At the r²SCAN+U level, inverse weberite MnFeF5·2H2O shows an elastic shear modulus of 29 GPa and a Young's modulus of elasticity of 74 GPa.
According to r²SCAN+rVV10, BiSn2Se2I3 [P3m1] has an average volume per atom of 34.8 Å3/atom.
According to DFT (PBE), YInTe2 [R-3m] has a magnetic moment of 0.00 μ_B/atom.
At the r²SCAN+U level, LiCoP3O9 [P2_1] shows a crystallographic density Dx of 3.23 g/cm^3 and an energy relative to competing phases of 6 meV/atom.
According to r2SCAN meta-GGA, KZnMoF6 [Pmma] has an average volume per atom of 15.0 Å3/atom.
According to DFT (PBE), MnNi4Al [Cmcm] has a maximum on-site magnetic moment of 3.11 μ_B, a saturation magnetisation μ_0M_s of 0.75 T, an absolute value of the spin polarization at EF of 12 % and an energy gain of the FM state over the most stable alternative spin configuration of 36 meV per magnetic atom.
At the r2SCAN meta-GGA level, MnCoIrSi [I-4m2] shows an average volume per atom of 12.5 Å3/atom.
According to r²SCAN+rVV10, Ca2AuSb [I4_1/amd] has a crystallographic density Dx of 5.51 g/cm^3 and an E_coh per atom of 3.64 eV atom⁻¹.
At the r²SCAN+U level, Ag6V2F9 [P1] shows a crystallographic density Dx of 6.44 g/cm^3, an energy relative to competing phases of 18 meV/atom and a total density of states (TDOS) at EF of 0.12 per eV per atom.
According to r²SCAN+rVV10, MgGaSe2Br [P3m1] has an average volume per atom of 24.7 Å3/atom.
According to the Bethe-Salpeter equation (on r²SCAN's bands), matlockite-type SrBrF [P4/nmm] has an Eb^BSE (lowest singlet exciton) of 0.698 eV, an energy separation from S1 to the first bright excitonic state of 161 meV, a total oscillator strength f_tot of the first bright exciton of 10.65 per nm³, a f_osc (first bright exciton, optimal polarization) of 16.0 per nm³ and an E(S1) − E(T1) of 181.8 meV.
According to r²SCANh, Ac4BiO4Br [P4/mmm] has a magnetic moment of 0.00 μ_B/atom.